Crystal	Symmetry	System	Method	Remark	Result
aluminum	No. 225	I–vacancy complex, I next to 12 Al, including the vacancy's formation, I taken from I2 gas	r2SCAN	not checked against measurements	E_sol (no ZPE) 3.28 eV; ZPE-corrected solution energy 3.29 eV
CH3C(CH3)NCCH2 adsorbed on Al/Cu-terminated η2-CuAl(001) (axes b < c < a)	-	-	rev-vdW-DF2	-	Bader net charge Q_ads -0.90 e; ΔWF on adsorption, 1.23 nm² per adsorbate -0.77 eV; upper end of the adsorbate's harmonic vibrational spectrum 3089 1/cm
gaseous SiF2I	-	name: difluoroiodosilyl radical	binary-encounter-Bethe (BEB) theory on G0W0 levels//ωB97X-D3(BJ)	not checked against measurements	Maxwellian EII rate coefficient at kT_e = 2 eV 3e-16 m³/s; Maxwellian EII rate coefficient at kT_e = 3 eV 2.4e-15 m³/s; Maxwellian EII rate coefficient at kT_e = 5 eV 1.5e-14 m³/s; Maxwellian EII rate coefficient at kT_e = 10 eV 7.2e-14 m³/s
amorphous InGaZnO4 of low density (5.24 g/cm³)	-	O atom (neighbours Ga at 1.83 Å (which has 3 O), Ga at 1.86 Å (5 O), Zn at 1.99 Å (5 O); 2.77 Å from the defect) at an O vacancy with one H 2.5 Å away (charge 0; as H on metal; the missing O was bonded to 1 Ga and 2 Zn; the metals nearest to the vacant site are Ga at 1.7 Å, Zn at 1.8 Å, Zn at 2.2 Å, Ga at 3.5 Å and Zn at 3.6 Å)	LAK on r2SCAN geometries	not checked against measurements; a learned potential made the glass; this form is never the stable one in HSE06	¹⁷O isotropic hyperfine coupling constant -41.8 MHz; principal ¹⁷O HFCC (smallest in magnitude) -29.4 MHz; principal ¹⁷O hyperfine coupling constant of intermediate magnitude -29.8 MHz; largest-magnitude ¹⁷O A-tensor principal component -66.1 MHz
Al1 Os1	No. 221	vacancy-mediated migration of indium, on Al's site, paired with a vacancy of Al, rich limits set by the pure elements or spontaneous vacancies, ignoring other compounds	r2SCAN	this method missed its lab check; an upper bound; diffusion in real samples may be far faster	activation energy for diffusion including vacancy formation in the osmium-rich limit 5.97 eV; activation energy for diffusion including vacancy formation in the aluminum-rich limit 6.85 eV
amorphous phase of In-Ga-Zn-O with 2:3:1 cation stoichiometry	-	O atom (bonded to 2 Ga and 2 Zn at 1.84 to 2.34 Å), defect-free, quenched sample 3	r2SCAN	such values missed their lab check; a learned potential made the glass	oxygen-17 quadrupolar coupling C_Q -3.29 MHz; asymmetry parameter η of the electric field gradient tensor 0.71
gallium nitride	-	Mn_Ga–Cd_Ga, charge 0, spin 3/2, about Cs symmetry, nucleus: Ga with 4 N at 1.94 to 1.97 Å, 3.17 Å from the atom with the most spin, mean of 2 alike	HSE06	-	⁶⁹Ga quadrupole coupling constant 7.58 MHz; ηQ 0.47; spin-up minus spin-down electron count in the atom's Voronoi cell 0.006 electrons; PAW-sphere s spin population of the atom 0.002 electrons; spin-up minus spin-down p occupation in the atom's PAW sphere 0.003 electrons
Hf₂Si₂O₅N₂ in the amorphous state	-	reaction Si-N + H2 → Si-H + H-N of one molecule with one Si-N bond, at one 1.71 Å bond picked for a low transition state, with the attacked Si bonded to 2 O and 2 N, and the leaving N to 1 Si and 3 Hf at angles of 84°, 123° and 134° to the bond	r2SCAN on r2SCAN+rVV10 geometries	the same calculation in r2SCAN+rVV10 missed its lab check on reaction energies; a learned potential made the glass; other bonds change too; the search is unsure in glasses with a metal; the attacked bond doesn't fully break	overall reaction energy from the free gas molecule and guest-free glass to the product (negative if downhill) 1.21 eV
[Hf(H₃SiO₄)₂(H₂O)₆]²⁺ dissolved in water	-	dodecahedral, singlet, ligand bound by 2 O, protonated at O ×6; ligand, in any protonation state: silicate	B3LYP-D4/C-PCM with 12 explicit outer waters	-	average Hf–O(ligand) bond length 2.006 Å; mean Hf–O(water) bond distance 2.334 Å; total number of HBs donated to the outer solvating waters 15; nHB accepted from outer-shell waters 3
Mg1 Se8 Zn7	No. 216	P_Se defect, an ordered alloy, on the 16e site with 3 Zn + 1 Mg neighbours at a mean 2.47 Å, with the pure elements as reservoirs	rev-vdW-DF2 with HSE06 band edges	not checked against measurements	formation energy (EF = Eg/2) 1.74 eV; defect charge state q (EF at midgap) -1 e
amorphous In-Zn oxide (In:Zn = 5:1)	-	O atom (bonded to 3 In and 1 Zn; 3.26 Å from the defect) at an O vacancy (charge +2; the missing O was bonded to 4 In; nearest metals In at 2.3 Å, In at 2.7 Å, In at 2.7 Å, In at 2.9 Å and In at 3.5 Å)	r2SCAN	not checked against measurements; a learned potential made the glass; includes a lasting rearrangement of the glass; without the cell's charged background, about 0.2 eV higher per unit of positive charge; with the core hole its sign may differ	initial-state oxygen 1s core-electron binding energy minus its mean value in the film without defects -0.03 eV; O 1s BE shift (initial state only, same atom, defective minus pristine) 0.07 eV
gaseous Zr(tBu)(OMe)3⁻	-	doublet, anion of: (tert-butyl)trimethoxozirconium	ωB97X-D3(BJ)	the ion is at best metastable	highest Hirshfeld spin population on any one OMe ligand 0.06
unsupported (101) nanosheet comprising 6 cationic layers of t-ZrO₂ (P42/nmc)	-	indexed on a 3.6 × 3.6 × 5.2 Å cell, bare, doped with 1 Sn for Zr per 45 Å² cell, dopants in the outermost cation layer	r2SCAN+rVV10	this method missed its lab check	segregation energy from the film's middle (negative if favorable) -0.092 eV per Sn
ScAl	Pm-3m	free-standing 1.85 nm thick (111) film, 19 atomic layers, both faces Al-terminated, 300 K, current along [1-21]	r2SCAN	not checked against measurements	conductance per unit width in the ballistic limit 5.89 G₀/nm; ballistic conductance per unit area 0.247 ×10¹⁵ S/m²; ballistic G/A as a fraction of the bulk value 0.645; σ/σ_bulk (same constant τ) 0.350
Si₃H₈* → SiH₃SiHSiH₃* + H* elementary reaction on Si-terminated PtSi ((011) facet, axes b < a < c) with an Cl precoverage of 6.3 per nm²	-	1.58 nm² cell	r2SCAN+rVV10//rev-vdW-DF2	the same calculation in rev-vdW-DF2 missed its lab check on clean surfaces' barriers; the surface itself rearranges; it binds differently on the clean surface	coverage-induced shift of the transition-state energy from its clean-surface value, both relative to the gas phase 0.82 eV
Ge(111) surface with each topmost Ge atom bonded to one H atom	-	etch step (*Ge)2Ge(OH)2 + H2O(g) + H2O(g) → (*Ge)Ge(OH)3 + *GeH + H2O(g) (H2O breaking the Ge-Ge back bond, with a second H2O as the proton's relay; once the site has reacted with 1 H2O), 1.25 nm² cell	r2SCAN+rVV10	this method missed its lab check on barriers	Ea (from the adsorbed state) 1.84 eV; ETS (relative to separated reactants) 0.82 eV; backward barrier from the surface-bound products 1.01 eV